Computed values

Formula; Space group; Functional; Volume [Å³ per atom]
rhombohedral As₂CoSi₂Zn; R3m; PBEsol; 16.0